Simulation summary

compound  symmetry  system  method  D(E) averaged from about 0.4 eV below to about 0.4 eV above E_F [states/eV per atom]
SrAgIn  P31m  Li substituting for Ag (next to 3 In and 6 Sr), 1 in 9  r²SCAN  0.560